First-principles data

We ran r2SCAN on monoclinic O5SiW in C2/c (remark: has imaginary modes; without LO-TO splitting) and found that its top zone-centre optical mode is 1108 cm-1. We ran r2SCAN+rVV10 on Na5CaBr7 in Cmcm (remark: without LO-TO splitting) and found that its top zone-centre optical mode is 214 cm-1. When monoclinic Ca5Se6Sr in C2/m is calculated with r2SCAN+rVV10 (remark: without LO-TO splitting), the top zone-centre optical mode is 248 cm-1. We ran r2SCAN on γ-FeSi2 (remark: has imaginary modes; without LO-TO splitting) and found that its top zone-centre optical mode is 330 cm-1.